First-principles data

Compound & Space group & Theory & Result & observed \\
\hline
YAg$_2$NaCl$_6$ & #148 & GW (G0W0 from HSE06) & calculated bandgap energy 5.89 eV & - \\
ordered Cs$_{0.5}$Rb$_{0.5}$LiTe & #99 & G0W0+BSE & refractive index at λ = 589 nm from the Bethe–Salpeter equation 2.240 & - \\
ScY$_3$C$_2$Te$_2$ & #156 & PET-OMat-S (machine-learned potential) & formation energy from the elements -0.91 eV per atom & - \\
ScSi$_2$NbO$_8$ & #82 & PET-OMat-S+D3(BJ) (machine-learned potential) & bulk modulus B$_0$ 227 GPa & - \\
Al$_2$Ca$_3$S$_6$ & #146 & r2SCAN+rVV10 & average electron effective mass 0.43 mₑ & - \\
MgScPtRh & F-43m & DFT (r2SCAN) & lowest zone-centre optic mode frequency (negative when imaginary) 135.3 1/cm; λ 0.164; mean free path of electrons at room temperature 20.49 nm & - \\
ordered Al$_{1.5}$Ga$_{0.5}$S$_{1.5}$Se$_{1.5}$ & #146 & SevenNet-l3i5 (machine-learned potential) & elastic tensor component C$_{44}$ 24.75 GPa; ν$_H$ 0.335; longitudinal wave velocity of the polycrystalline aggregate 5.558 km/s; aggregate shear-wave velocity V$_S$ 2.770 km/s; Debye temperature (elastic) 343.3 K & - \\
D022-Mn3Ga & I4/mmm & DFT (r2SCAN) & a-axis lattice constant 3.817 Å; lattice constant c 7.312 Å; calculated density 7.313 g cm⁻³; average nearest-neighbor distance 2.643 Å; shortest Ga nearest-neighbour distance 2.643 Å; d$_{max}$ from Ga to its first coordination shell 2.699 Å & a = 3.901, c = 7.12 Å (D022), density = 7184 kg/m³ (tetragonal, 300 K, from X-ray cell) \\